Calculated properties

[HSE06@PBE] K2CO3 (P63/mmc): calculated direct gap Eg,dir = 5.083 eV
[HSE06] CuAu-ordered Al0.5In0.5As, +0.8% [110] uniaxial strain: calculated direct gap Eg,dir = 1.363 eV
[HSE06] Cs2S, sheet: calculated direct gap Eg,dir = 2.346 eV
[GW (G0W0@PBE)] BeHgCdTe3 (P3m1): calculated direct gap Eg,dir = 0.857 eV
[SCAN] MoWS3Te (P3m1): calculated direct gap Eg,dir = 1.132 eV
[GGA-PBE] PbI2, sheet: calculated direct gap Eg,dir = 2.841 eV
[HSE06@PBE] Na2HPO4 (P2_1), -0.5% [010] uniaxial strain: calculated direct gap Eg,dir = 6.909 eV
[HSE06@PBE] HfAl6SrO12 (C2), (001) in-plane biaxial strain of +1.5%, no out-of-plane cell relaxation: calculated direct gap Eg,dir = 5.147 eV
[AM05] marcasite-type RuAs2: calculated direct gap Eg,dir = 0.806 eV
[LDA] TiSiC2 (P3m1), 6 GPa: calculated direct gap Eg,dir = 1.283 eV
[GGA-PBE] InSc3YN5 (Cm), +2.4% [010] uniaxial strain: calculated direct gap Eg,dir = 1.286 eV
[mBJ] In2BiYO6 (P-3m1): calculated direct gap Eg,dir = 3.522 eV